| crystal | system | functional | remark | net spin on the atom (in its Voronoi cell) [electrons] |
|---|---|---|---|---|
| m-hafnium(IV) oxide | Ca_Hf-Sn_Hf pair, charge -1, spin 1/2, about C1 symmetry, nucleus: Hf with 7 O at 2.04 to 2.21 Å, 3.14 Å from the atom with the most spin | DD-PBE0 on HSE06 geometries | this charge is never the stable one | -0.005 |